DFT results

| Crystal | Space group | Case | Method | Remark | Result |
|---|---|---|---|---|---|
| Cr2FeNi | Cmm2 | - | r2SCAN | - | heat of formation 0.10 eV/atom |
| BABF | P-62c | La at the Ba position (La_Ba), defect formation energy minimized over growth conditions | r2SCAN with HSE06 band edges | further charges may be stable | formation energy (EF = Eg/2) 0.16 eV |
| Pt on AlGaN2(10-10) | - | - | r2SCAN | - | specific interface energy γi 1.23 J m-2 |
| chalcopyrite silver aluminium sulfide | I-42d | Al self-interstitial (Al_i), defect formation energy minimized over growth conditions | r2SCAN with HSE06 band edges | - | charge-state +3 formation energy (EF at the VB maximum) -1.05 eV |